ScGa₂O₂ (scandium gallium oxide) (#14) was studied in DFT (r2SCAN), where its density equals 4.75 g/cm³, its cohesive energy (E_coh) equals 5.26 eV per atom and its electronic DOS g(EF) equals 0.077 per eV per atom.
SrGe2Si2O7 (R-3) was studied in hybrid DFT (HSE06), where its computed band gap equals 4.31 eV.
SrAuSnF₇ (strontium gold tin fluoride) (#10) was studied in DFT (r2SCAN), where its net spin moment equals 0.00 μ_B/atom.
intermetallic Cr₂Cu₅Ga₃ (#11) was studied in DFT (r2SCAN), where its maximum atomic magnetic moment μ_max equals 3.33 Bohr magnetons, its magnetisation μ0M equals 0.00 T, its modulus of the electron spin polarization P(EF) equals 1 % and its energy by which FM order is favored over the best competing order equals -247 meV per magnetic atom.
SrMn₂As₂ (strontium manganese arsenide) (#62) was studied in hybrid DFT (HSE06), where its computed minimum direct energy gap equals 1.83 eV.
La₁₂Cu₅AlSi₃Se₉S₁₉ (#1) was studied in rev-vdW-DF2, where its computed minimum direct energy gap equals 1.63 eV.
pyrochlore Y2Hf2O7 (Fd-3m) was studied in DFT (r2SCAN), where its density equals 7.51 g/cm³, its energy above the lowest-energy combination of other phases equals 34 meV per atom and its cohesive energy (E_coh) equals 7.55 eV per atom.
Within r2SCAN+rVV10, CsCuPo3Se (P212121) is found to have a volume per atom of 34.4 Å³/atom.